Q: What does LAK give for LuAuSi (P-6m2) (crystal structure from r2SCAN)?
A: The areal ballistic conductance for transport normal to the (0001) plane is 0.0945 ×10¹⁵ S/m², the areal ballistic conductance for transport normal to the (10-10) plane is 0.108 ×10¹⁵ S/m², the areal ballistic conductance for transport normal to the (11-20) plane is 0.109 ×10¹⁵ S/m² and the areal ballistic conductance for transport normal to the (10-11) plane is 0.112 ×10¹⁵ S/m².

Task: estimate the DFT-HSE06 result for LiSr2Ge3 (Fddd) (structure optimized with r2SCAN, axes chosen so that c > b > a) (remark: its Fermi surface is small, so slight doping could change this greatly).
Answer: areal ballistic conductance for transport normal to the (111) plane 0.0456 ×10¹⁵ S/m²

Q: What does DFT-r2SCAN give for TaRhSi (Pnma) (structure optimized with r2SCAN, axes chosen so that c > a > b)?
A: The areal ballistic conductance for transport normal to the (111) plane is 0.151 ×10¹⁵ S/m².

Q: What does LAK give for CaZn2 (Imma) (structure optimized with r2SCAN, axes chosen so that c > b > a)?
A: The areal ballistic conductance for transport normal to the (001) plane is 0.497 ×10¹⁵ S/m², the areal ballistic conductance for transport normal to the (100) plane is 0.527 ×10¹⁵ S/m², the areal ballistic conductance for transport normal to the (010) plane is 0.473 ×10¹⁵ S/m², the areal ballistic conductance for transport normal to the (110) plane is 0.509 ×10¹⁵ S/m², the areal ballistic conductance for transport normal to the (101) plane is 0.523 ×10¹⁵ S/m² and the areal ballistic conductance for transport normal to the (011) plane is 0.491 ×10¹⁵ S/m².

Q: What does LAK give for NaCl-type SnAs (remark: not checked against measurements)?
A: The areal ballistic conductance for transport normal to the (001) plane is 0.678 ×10¹⁵ S/m², the areal ballistic conductance for transport normal to the (110) plane is 0.781 ×10¹⁵ S/m², the areal ballistic conductance for transport normal to the (111) plane is 0.828 ×10¹⁵ S/m² and the ⟨G/A⟩ in the ballistic limit, averaged over all plane normals is 0.769 ×10¹⁵ S/m².

Task: estimate the DFT-PBEsol result for ZrCo2Si2 (I4/mmm) (crystal structure from r2SCAN).
Answer: areal ballistic conductance for transport normal to the (001) plane 0.765 ×10¹⁵ S/m², areal ballistic conductance for transport normal to the (100) plane 0.515 ×10¹⁵ S/m², areal ballistic conductance for transport normal to the (110) plane 0.502 ×10¹⁵ S/m², areal ballistic conductance for transport normal to the (101) plane 0.559 ×10¹⁵ S/m² and areal ballistic conductance for transport normal to the (111) plane 0.529 ×10¹⁵ S/m²

Task: estimate the r²SCAN with spin–orbit coupling result for CaPtSn (Pnma) (r2SCAN structure, axes b < a < c).
Answer: areal ballistic conductance for transport normal to the (001) plane 0.336 ×10¹⁵ S/m², areal ballistic conductance for transport normal to the (100) plane 0.255 ×10¹⁵ S/m², areal ballistic conductance for transport normal to the (010) plane 0.412 ×10¹⁵ S/m², areal ballistic conductance for transport normal to the (110) plane 0.378 ×10¹⁵ S/m², areal ballistic conductance for transport normal to the (101) plane 0.319 ×10¹⁵ S/m² and areal ballistic conductance for transport normal to the (011) plane 0.412 ×10¹⁵ S/m²

Q: What does LAK give for LuPd2Si (Pnma) (crystal structure from r²SCAN, lattice constants ordered c < b < a)?
A: The areal ballistic conductance for transport normal to the (001) plane is 0.193 ×10¹⁵ S/m², the areal ballistic conductance for transport normal to the (100) plane is 0.227 ×10¹⁵ S/m², the areal ballistic conductance for transport normal to the (010) plane is 0.365 ×10¹⁵ S/m², the areal ballistic conductance for transport normal to the (110) plane is 0.293 ×10¹⁵ S/m², the areal ballistic conductance for transport normal to the (101) plane is 0.214 ×10¹⁵ S/m² and the areal ballistic conductance for transport normal to the (011) plane is 0.265 ×10¹⁵ S/m².